HSE06 on r²SCAN geometries predicts that an O atom (bonded to 2 In and 1 Ga; to 3 In and 1 Ga without the defect; 3.95 Å from the defect) at interstitial H (charge -1; as a hydroxyl; nearest metals In at 2.5 Å, In at 2.6 Å, In at 2.8 Å, In at 3.0 Å and In at 3.3 Å) in amorphous In-Ga oxide (In:Ga = 3:1) (remark: such values missed their lab check; a learned potential made the glass; it may ionize in a larger cell; metals trap two of the electrons, and in HSE06 such forms are almost never as stable as charge +1) has a quadrupole coupling C_Q of ¹⁷O of 4.54 MHz.

r²SCAN gives an O atom (bonded to 3 Ga; 3.16 Å from the defect) at an O vacancy holding one H (charge -1; as H on metal; the missing O was bonded to 1 In and 2 Ga; nearest metals Ga at 1.4 Å, Ga at 1.6 Å, In at 2.4 Å, Ga at 2.9 Å and Ga at 3.4 Å) in a-InGaO (In:Ga = 1:5) (remark: such values missed their lab check; a learned potential made the glass; metals trap two of the electrons, and in HSE06 such forms are almost never as stable as charge +1) a quadrupole coupling C_Q of ¹⁷O of 4.31 MHz and a field-gradient asymmetry η of 0.12.

HSE06 on r²SCAN geometries predicts that an O atom (bonded to 2 Ga and 2 Zn; 2.76 Å from the defect) at interstitial H (charge +1; as a hydroxyl; nearest metals In at 2.5 Å, Zn at 2.5 Å, Zn at 2.5 Å, Ga at 2.8 Å and Zn at 3.1 Å) in non-crystalline InGaZnO4 (remark: such values missed their lab check; a learned potential made the glass) has a quadrupole coupling C_Q of ¹⁷O of 2.33 MHz.

LAK on r²SCAN geometries gives an O atom (bonded to 3 Ga; 2.86 Å from the defect) at an O vacancy (charge 0; the missing O was bonded to 3 Ga; nearest metals Ga at 1.4 Å, Ga at 1.5 Å, Ga at 2.8 Å, Ga at 3.2 Å and Ga at 3.3 Å) in non-crystalline Ga2O3 (remark: such values missed their lab check; a learned potential made the glass) a quadrupole coupling C_Q of ¹⁷O of 4.68 MHz.

r²SCAN gives an O atom (bonded to 3 In and 1 Zn; 2.92 Å from the defect) at an O vacancy holding two H (charge 0; as two H on metals; the missing O was bonded to 4 In; nearest metals In at 2.1 Å, In at 2.2 Å, In at 2.5 Å, In at 2.5 Å and Ga at 3.6 Å) in amorphous In-Ga-Zn oxide (In:Ga:Zn = 3:1:2) (remark: such values missed their lab check; a learned potential made the glass; the sign means little, as η is near 1) a quadrupole coupling C_Q of ¹⁷O of -2.70 MHz and a field-gradient asymmetry η of 0.98.

HSE06 on r²SCAN geometries predicts that an O atom (bonded to 3 Ga and 1 Zn at 1.94 to 2.11 Å) in amorphous In-Ga-Zn oxide (In:Ga:Zn = 2:3:1) (defect-free, quenched sample 5) (remark: such values missed their lab check; a learned potential made the glass) has a quadrupole coupling C_Q of ¹⁷O of 1.64 MHz.

HSE06 on r²SCAN geometries gives an O atom (bonded to 4 Zn; 3.46 Å from the defect) at interstitial H (charge -1; as H on metal; nearest metals Zn at 1.7 Å, Zn at 1.7 Å, Zn at 1.9 Å, Zn at 3.1 Å and Zn at 3.2 Å) in a-InZnO (In:Zn = 1:5) (remark: such values missed their lab check; a learned potential made the glass; usually not the lowest form at this charge; the sign means little, as η is near 1) a quadrupole coupling C_Q of ¹⁷O of -2.16 MHz.

r²SCAN predicts that an O atom (bonded to 3 In and 1 Zn; 2.89 Å from the defect) at an O vacancy holding two H (charge +2; as one H on metal and a hydroxyl; the missing O was bonded to 3 In; nearest metals In at 2.0 Å, In at 2.1 Å, In at 2.3 Å, Zn at 3.4 Å and In at 3.6 Å) in a-InZnO (In:Zn = 5:1) (remark: such values missed their lab check; a learned potential made the glass) has a quadrupole coupling C_Q of ¹⁷O of -2.14 MHz and a field-gradient asymmetry η of 0.87.

LAK on r²SCAN geometries gives an O atom (bonded to 2 Ga and 1 Zn; 2.34 Å from the defect) at an O vacancy (charge 0; the missing O was bonded to 3 Ga; nearest metals Ga at 1.2 Å, Ga at 1.7 Å, Ga at 2.6 Å, Ga at 3.1 Å and Ga at 3.1 Å) in a-GaZnO (Ga:Zn = 5:1) (remark: such values missed their lab check; a learned potential made the glass; includes a lasting rearrangement of the glass) a quadrupole coupling C_Q of ¹⁷O of 4.92 MHz.

HSE06 on r²SCAN geometries predicts that an O atom (bonded to 4 Zn; 3.29 Å from the defect) at an O vacancy (charge 0; the missing O was bonded to 1 Ga and 3 Zn; nearest metals Zn at 1.7 Å, Zn at 1.7 Å, Zn at 1.9 Å, Ga at 2.1 Å and Ga at 3.3 Å) in amorphous indium gallium zinc oxide with an atomic ratio of In:Ga:Zn = 1:3:6 (remark: such values missed their lab check; a learned potential made the glass) has a quadrupole coupling C_Q of ¹⁷O of 3.43 MHz.

HSE06 on r²SCAN geometries gives an O atom (bonded to 1 In, 1 Ga and 1 Zn; to 2 In and 1 Ga without the defect; 3.62 Å from the defect) at interstitial H (charge -1; as a hydroxyl; nearest metals Ga at 2.4 Å, Ga at 2.5 Å, Ga at 2.6 Å, Ga at 3.0 Å and In at 3.1 Å) in amorphous In-Ga-Zn oxide (In:Ga:Zn = 1:4:1) (remark: such values missed their lab check; a learned potential made the glass; metals trap two of the electrons, and in HSE06 such forms are almost never as stable as charge +1) a quadrupole coupling C_Q of ¹⁷O of 5.10 MHz.

LAK on r²SCAN geometries predicts that an O atom (neighbours In at 2.10 Å (which has 4 O), In at 2.17 Å (5 O), In at 2.24 Å (6 O), In at 2.41 Å (5 O); 2.57 Å from the defect) at an O vacancy (charge +2; the missing O was bonded to 3 In; nearest metals In at 2.2 Å, In at 2.4 Å, In at 2.6 Å, In at 3.0 Å and In at 3.4 Å) in non-crystalline In2O3 (remark: such values missed their lab check; a learned potential made the glass) has a quadrupole coupling C_Q of ¹⁷O of 2.45 MHz and a field-gradient asymmetry η of 0.76.

LAK on r²SCAN geometries predicts that an O atom (bonded to 2 In and 2 Zn; 2.70 Å from the defect) at an O vacancy with one H 2.8 Å away (charge -1; as H on metal; the missing O was bonded to 3 In; the metals nearest to the vacant site are In at 1.4 Å, Zn at 2.0 Å, Zn at 2.4 Å, In at 2.5 Å and Zn at 3.2 Å) in a-InZnO (In:Zn = 2:1) (remark: such values missed their lab check; a learned potential made the glass; the structure isn't a minimum in HSE06; it may ionize in a larger cell; metals trap two of the electrons, and in HSE06 such forms are almost never as stable as charge +1) has a quadrupole coupling C_Q of ¹⁷O of -2.29 MHz.

r²SCAN predicts that an O atom (bonded to 1 In and 2 Ga; 2.95 Å from the defect) at interstitial H (charge +1; as a hydroxyl; nearest metals Zn at 2.3 Å, Ga at 2.4 Å, In at 2.6 Å, Ga at 3.0 Å and In at 3.0 Å) in amorphous In-Ga-Zn oxide (In:Ga:Zn = 3:2:1) (remark: such values missed their lab check; a learned potential made the glass) has a quadrupole coupling C_Q of ¹⁷O of 4.88 MHz and a field-gradient asymmetry η of 0.20.

HSE06 on r²SCAN geometries gives an O atom (bonded to 2 In and 2 Ga; 3.89 Å from the defect) at interstitial H (charge -1; as a hydroxyl; nearest metals Ga at 2.3 Å, Ga at 2.6 Å, In at 2.6 Å, Ga at 2.6 Å and In at 2.7 Å) in a-InGaO (In:Ga = 1:1) (remark: such values missed their lab check; a learned potential made the glass; metals trap two of the electrons, and in HSE06 such forms are almost never as stable as charge +1; includes a lasting rearrangement of the glass) a quadrupole coupling C_Q of ¹⁷O of -2.14 MHz.

LAK on r²SCAN geometries predicts that an O atom (bonded to 2 In and 2 Zn; 3.86 Å from the defect) at interstitial H (charge +1; as a hydroxyl; nearest metals Zn at 2.4 Å, Ga at 2.5 Å, In at 2.7 Å, In at 2.7 Å and In at 3.0 Å) in amorphous indium gallium zinc oxide with an atomic ratio of In:Ga:Zn = 5:1:6 (remark: such values missed their lab check; a learned potential made the glass; includes a lasting rearrangement of the glass) has a quadrupole coupling C_Q of ¹⁷O of 2.21 MHz.

HSE06 on r²SCAN geometries gives an O atom (bonded to 1 In and 2 Zn at 1.84 to 2.09 Å) in amorphous In-Ga-Zn oxide (In:Ga:Zn = 3:1:1) (defect-free, quenched sample 5) (remark: such values missed their lab check; a learned potential made the glass) a quadrupole coupling C_Q of ¹⁷O of 4.41 MHz.

r²SCAN gives an O atom (bonded to 1 Ga and 2 Zn; 3.13 Å from the defect) at an O vacancy holding two H (charge 0; as two H on metals; the missing O was bonded to 1 Ga and 3 Zn; nearest metals Ga at 1.7 Å, Zn at 2.2 Å, Zn at 2.4 Å, Zn at 2.5 Å and Zn at 3.3 Å) in a-GaZnO (Ga:Zn = 1:2) (remark: such values missed their lab check; a learned potential made the glass; includes a lasting rearrangement of the glass) a quadrupole coupling C_Q of ¹⁷O of 4.75 MHz and a field-gradient asymmetry η of 0.31.

r²SCAN gives an O atom (bonded to 1 In and 2 Ga; 2.86 Å from the defect) at an O vacancy (charge +2; the missing O was bonded to 2 Ga and 1 Zn; nearest metals Ga at 1.9 Å, Zn at 2.1 Å, Ga at 2.6 Å, Ga at 3.2 Å and Zn at 3.3 Å) in amorphous In-Ga-Zn oxide (In:Ga:Zn = 1:3:2) (remark: such values missed their lab check; a learned potential made the glass) a quadrupole coupling C_Q of ¹⁷O of 5.03 MHz and a field-gradient asymmetry η of 0.17.

r²SCAN predicts that an O atom (bonded to 1 In and 3 Zn; 3.24 Å from the defect) at interstitial H (charge -1; as a hydroxyl; nearest metals Zn at 2.4 Å, Zn at 2.5 Å, In at 2.9 Å, Zn at 3.0 Å and In at 3.1 Å) in a-InZnO (In:Zn = 1:2) (remark: such values missed their lab check; a learned potential made the glass; it may ionize in a larger cell; metals trap two of the electrons, and in HSE06 such forms are almost never as stable as charge +1; includes a lasting rearrangement of the glass) has a quadrupole coupling C_Q of ¹⁷O of 0.57 MHz and a field-gradient asymmetry η of 0.89.

r²SCAN predicts that an O atom (bonded to 3 In; 2.92 Å from the defect) at interstitial H (charge -1; as H on metal; nearest metals Ga at 1.6 Å, In at 2.3 Å, In at 2.9 Å, In at 3.5 Å and In at 3.6 Å) in a-InGaO (In:Ga = 2:1) (remark: such values missed their lab check; a learned potential made the glass; usually not the lowest form at this charge; includes a lasting rearrangement of the glass) has a quadrupole coupling C_Q of ¹⁷O of 4.24 MHz and a field-gradient asymmetry η of 0.32.

r²SCAN gives an O atom (bonded to 3 In at 2.04 to 2.12 Å) in amorphous indium gallium zinc oxide with an atomic ratio of In:Ga:Zn = 10:1:1 (no defects, quench #5) (remark: such values missed their lab check; a learned potential made the glass; the sign means little, as η is near 1) a quadrupole coupling C_Q of ¹⁷O of 3.35 MHz and a field-gradient asymmetry η of 0.93.

HSE06 on r²SCAN geometries gives an O atom (bonded to 1 Ga and 3 Zn; to 1 Ga and 2 Zn without the defect; 2.97 Å from the defect) at interstitial H (charge -1; as H on metal; nearest metals Zn at 1.6 Å, Zn at 1.8 Å, Ga at 3.1 Å, Ga at 3.2 Å and Zn at 3.3 Å) in a-GaZnO (Ga:Zn = 1:1) (remark: such values missed their lab check; a learned potential made the glass; usually not the lowest form at this charge) a quadrupole coupling C_Q of ¹⁷O of 3.53 MHz.

LAK on r²SCAN geometries gives an O atom (bonded to 1 In, 1 Ga and 2 Zn; 3.41 Å from the defect) at interstitial H (charge +1; as a hydroxyl; nearest metals In at 2.6 Å, In at 2.7 Å, In at 2.8 Å, In at 2.9 Å and Ga at 3.1 Å) in amorphous indium gallium zinc oxide with an atomic ratio of In:Ga:Zn = 4:2:3 (remark: such values missed their lab check; a learned potential made the glass) a quadrupole coupling C_Q of ¹⁷O of -1.59 MHz.